Calculated properties

Crystal, Functional, Enthalpy of formation [eV atom⁻¹]
CuAu-I GaAlAs2, r2SCAN+rVV10, -0.5